Calculated properties

With DFT (r2SCAN), we obtain for scandium copper silicide (Sc2Cu2Si3) [Cmcm] an electrical resistivity of a square nanowire 8 nm wide at 300 K (r2SCAN, with any SOC correction) of 41.5 μΩ cm, a r2SCAN Drude scattering time τ of electrons at 300 K, including any SOC correction of 19.4 fs, an electrical resistivity due to phonon scattering at 77 K in the Ziman approximation, using r2SCAN with any correction for spin-orbit interaction of 3.26 μΩ cm, a r2SCAN plasma energy including any spin-orbit correction of 2.93 eV, a phonon-limited TCR at 300 K of 0.394 % per K and a ρ_max/ρ_min over directions (r2SCAN, SOC-corrected where applicable) of 2.83. With DFT (r2SCAN), we obtain for Zr2AlN MAX phase (spin-orbit: if heavy) an electrical resistivity of a square nanowire 8 nm wide at 300 K (r2SCAN, with any SOC correction) of 37.4 μΩ cm. With DFT (r2SCAN), we obtain for Sc12C5S7 [P-31m] (spin-orbit: if heavy) an electrical resistivity of a square nanowire 8 nm wide at 300 K (r2SCAN, with any SOC correction) of 40.7 μΩ cm. With DFT (r2SCAN), we obtain for the Nb-Mo-Ru-Ga compound Nb3Mo2Ru2Ga2 [I4/mmm] (spin-orbit: if heavy) an electrical resistivity of a square nanowire 8 nm wide at 300 K (r2SCAN, with any SOC correction) of 35.3 μΩ cm. With DFT (r2SCAN), we obtain for the Mg-Cu-Zn compound Mg2Cu3Zn [P63/mmc] an electrical resistivity of a square nanowire 8 nm wide at 300 K (r2SCAN, with any SOC correction) of 15.1 μΩ cm, a r2SCAN Drude scattering time τ of electrons at 300 K, including any SOC correction of 16.4 fs, an electrical resistivity due to phonon scattering at 77 K in the Ziman approximation, using r2SCAN with any correction for spin-orbit interaction of 1.24 μΩ cm, a r2SCAN plasma energy including any spin-orbit correction of 5.96 eV, a temperature coefficient of the phonon-limited resistivity at 300 K (r2SCAN, with any spin-orbit correction) of 0.366 % per K and a ρ_max/ρ_min over directions (r2SCAN, SOC-corrected where applicable) of 1.96. With DFT (r2SCAN), we obtain for the Ru-Rh-In compound RuRh3In4 [Cmmm] an electrical resistivity of a square nanowire 8 nm wide at 300 K (r2SCAN, with any SOC correction) of 37.1 μΩ cm, a Drude transport lifetime τtr at T = 300 K of 65.3 fs, an electrical resistivity due to phonon scattering at 77 K in the Ziman approximation, using r2SCAN with any correction for spin-orbit interaction of 0.73 μΩ cm, a plasma energy ħω_p (r2SCAN) of 4.12 eV, a temperature coefficient of the phonon-limited resistivity at 300 K (r2SCAN, with any spin-orbit correction) of 0.357 % per K and a ρ_max/ρ_min over directions (r2SCAN, SOC-corrected where applicable) of 1.25. With DFT (r2SCAN), we obtain for Zr4CN3 [Pm-3m] (spin-orbit: if heavy) an electrical resistivity of a square nanowire 8 nm wide at 300 K (r2SCAN, with any SOC correction) of 24.3 μΩ cm. With DFT (r2SCAN), we obtain for the Rh-Zn-Al compound Rh3Zn2Al [P4/mmm] (spin-orbit: if heavy) an electrical resistivity of a square nanowire 8 nm wide at 300 K (r2SCAN, with any SOC correction) of 14.5 μΩ cm. Calculations on D88 Zr5Si3 with DFT (r2SCAN) yield an electrical resistivity of a square nanowire 8 nm wide at 300 K (r2SCAN, with any SOC correction) of 34.0 μΩ cm, a r2SCAN Drude scattering time τ of electrons at 300 K, including any SOC correction of 16.2 fs, an electrical resistivity due to phonon scattering at 77 K in the Ziman approximation, using r2SCAN with any correction for spin-orbit interaction of 5.12 μΩ cm, a r2SCAN plasma energy including any spin-orbit correction of 2.80 eV, a temperature coefficient of the phonon-limited resistivity at 300 K (r2SCAN, with any spin-orbit correction) of 0.374 % per K and a ρ_max/ρ_min over directions (r2SCAN, SOC-corrected where applicable) of 2.03. Calculations on NaSc4B4O2N [P-3m1] (spin-orbit: if heavy) with DFT (r2SCAN) yield an electrical resistivity of a square nanowire 8 nm wide at 300 K (r2SCAN, with any SOC correction) of 61.3 μΩ cm. Calculations on ZnAl4 [I4/m] (spin-orbit: if heavy) with DFT (r2SCAN) yield an electrical resistivity of a square nanowire 8 nm wide at 300 K (r2SCAN, with any SOC correction) of 9.7 μΩ cm. Calculations on zirconium beryllium boride (Zr2BeB3) [P-6m2] (spin-orbit: if heavy) with DFT (r2SCAN) yield an electrical resistivity of a square nanowire 8 nm wide at 300 K (r2SCAN, with any SOC correction) of 20.8 μΩ cm. Calculations on strontium yttrium nitride (Sr2Y2N3) [R-3m] (spin-orbit: if heavy) with DFT (r2SCAN) yield an electrical resistivity of a square nanowire 8 nm wide at 300 K (r2SCAN, with any SOC correction) of 29.0 μΩ cm. Calculations on sodium calcium nitride (Na2Ca2N) [P-3m1] (spin-orbit: if heavy) with DFT (r2SCAN) yield an electrical resistivity of a square nanowire 8 nm wide at 300 K (r2SCAN, with any SOC correction) of 14.8 μΩ cm. Calculations on TiSiSe [P4/nmm] (spin-orbit: if heavy) with DFT (r2SCAN) yield an electrical resistivity of a square nanowire 8 nm wide at 300 K (r2SCAN, with any SOC correction) of 47.2 μΩ cm. With DFT (r2SCAN), we obtain for Ti4CN3 [Pm-3m] an electrical resistivity of a square nanowire 8 nm wide at 300 K (r2SCAN, with any SOC correction) of 23.5 μΩ cm, a r2SCAN Drude scattering time τ of electrons at 300 K, including any SOC correction of 6.6 fs, an electrical resistivity due to phonon scattering at 77 K in the Ziman approximation, using r2SCAN with any correction for spin-orbit interaction of 1.17 μΩ cm, a r2SCAN plasma energy including any spin-orbit correction of 6.54 eV, a temperature coefficient of the phonon-limited resistivity at 300 K (r2SCAN, with any spin-orbit correction) of 0.452 % per K and a ρ_max/ρ_min over directions (r2SCAN, SOC-corrected where applicable) of 1.00. With DFT (r2SCAN), we obtain for CaMg2 [Fd-3m] an electrical resistivity of a square nanowire 8 nm wide at 300 K (r2SCAN, with any SOC correction) of 27.6 μΩ cm, a r2SCAN Drude scattering time τ of electrons at 300 K, including any SOC correction of 18.8 fs, an electrical resistivity due to phonon scattering at 77 K in the Ziman approximation, using r2SCAN with any correction for spin-orbit interaction of 1.31 μΩ cm, a r2SCAN plasma energy including any spin-orbit correction of 5.28 eV, a temperature coefficient of the phonon-limited resistivity at 300 K (r2SCAN, with any spin-orbit correction) of 0.367 % per K and a ρ_max/ρ_min over directions (r2SCAN, SOC-corrected where applicable) of 1.00. Calculations on CaLa2Si2S2 [R-3m] with DFT (r2SCAN) yield an electrical resistivity of a square nanowire 8 nm wide at 300 K (r2SCAN, with any SOC correction) of 34.2 μΩ cm, a r2SCAN Drude scattering time τ of electrons at 300 K, including any SOC correction of 11.1 fs, an electrical resistivity due to phonon scattering at 77 K in the Ziman approximation, using r2SCAN with any correction for spin-orbit interaction of 3.54 μΩ cm, a r2SCAN plasma energy including any spin-orbit correction of 3.80 eV, a temperature coefficient of the phonon-limited resistivity at 300 K (r2SCAN, with any spin-orbit correction) of 0.401 % per K and a ρ_max/ρ_min over crystal directions of 55.97. With DFT (r2SCAN), we obtain for molybdenum mononitride [P63/mmc] an electrical resistivity of a square nanowire 8 nm wide at 300 K (r2SCAN, with any SOC correction) of 19.3 μΩ cm, a r2SCAN Drude scattering time τ of electrons at 300 K, including any SOC correction of 5.6 fs, an electrical resistivity due to phonon scattering at 77 K in the Ziman approximation, using r2SCAN with any correction for spin-orbit interaction of 2.17 μΩ cm, a r2SCAN plasma energy including any spin-orbit correction of 6.83 eV, a temperature coefficient of the phonon-limited resistivity at 300 K (r2SCAN, with any spin-orbit correction) of 0.406 % per K and a ρ_max/ρ_min over crystal directions of 4.13. With DFT (r2SCAN), we obtain for the Ca-Pd compound CaPd [Cmcm] (spin-orbit: if heavy) an electrical resistivity of a square nanowire 8 nm wide at 300 K (r2SCAN, with any SOC correction) of 30.7 μΩ cm. Calculations on ZrNbB2S [P3m1] (spin-orbit: if heavy) with DFT (r2SCAN) yield an electrical resistivity of a square nanowire 8 nm wide at 300 K (r2SCAN, with any SOC correction) of 29.8 μΩ cm. Calculations on Nb9PS8 [P-6m2] (spin-orbit: if heavy) with DFT (r2SCAN) yield an electrical resistivity of a square nanowire 8 nm wide at 300 K (r2SCAN, with any SOC correction) of 25.1 μΩ cm. With DFT (r2SCAN), we obtain for Cr9C7N2 [P-6m2] (spin-orbit: if heavy) an electrical resistivity of a square nanowire 8 nm wide at 300 K (r2SCAN, with any SOC correction) of 12.8 μΩ cm. Calculations on zirconium nickel aluminum silicide (ZrNi2Al4Si) [I4/mmm] (spin-orbit: if heavy) with DFT (r2SCAN) yield an electrical resistivity of a square nanowire 8 nm wide at 300 K (r2SCAN, with any SOC correction) of 26.0 μΩ cm. Calculations on Sc2TcNi [Fm-3m] (spin-orbit: if heavy) with DFT (r2SCAN) yield an electrical resistivity of a square nanowire 8 nm wide at 300 K (r2SCAN, with any SOC correction) of 16.0 μΩ cm. Calculations on the Ni-Be-Zn compound Ni3Be2Zn [P4/mmm] with DFT (r2SCAN) yield an electrical resistivity of a square nanowire 8 nm wide at 300 K (r2SCAN, with any SOC correction) of 24.3 μΩ cm, a r2SCAN Drude scattering time τ of electrons at 300 K, including any SOC correction of 29.5 fs, a phonon-limited electrical resistivity at 77 K from the Ziman formula of 0.55 μΩ cm, a r2SCAN plasma energy including any spin-orbit correction of 5.50 eV, a temperature coefficient of the phonon-limited resistivity at 300 K (r2SCAN, with any spin-orbit correction) of 0.416 % per K and a ρ_max/ρ_min over directions (r2SCAN, SOC-corrected where applicable) of 1.03. Calculations on ScMgNiGa2Al10 [P4mm] (spin-orbit: if heavy) with DFT (r2SCAN) yield an electrical resistivity of a square nanowire 8 nm wide at 300 K (r2SCAN, with any SOC correction) of 17.0 μΩ cm. With DFT (r2SCAN), we obtain for YScZr2N4 [P4/mmm] (spin-orbit: if heavy) an electrical resistivity of a square nanowire 8 nm wide at 300 K (r2SCAN, with any SOC correction) of 29.1 μΩ cm. With DFT (r2SCAN), we obtain for C49-titanium disilicide (spin-orbit: if heavy) an electrical resistivity of a square nanowire 8 nm wide at 300 K (r2SCAN, with any SOC correction) of 31.9 μΩ cm. Calculations on the Ni-Zn-Al compound NiZnAl4 [P4/mmm] (spin-orbit: if heavy) with DFT (r2SCAN) yield an electrical resistivity of a square nanowire 8 nm wide at 300 K (r2SCAN, with any SOC correction) of 17.4 μΩ cm. With DFT (r2SCAN), we obtain for scandium molybdenum carbide (Sc2Mo7C9) [P-6m2] (spin-orbit: if heavy) an electrical resistivity of a square nanowire 8 nm wide at 300 K (r2SCAN, with any SOC correction) of 43.1 μΩ cm. With DFT (r2SCAN), we obtain for Li2Y2MgZr3N7 [R3m] (spin-orbit: if heavy) an electrical resistivity of a square nanowire 8 nm wide at 300 K (r2SCAN, with any SOC correction) of 53.1 μΩ cm.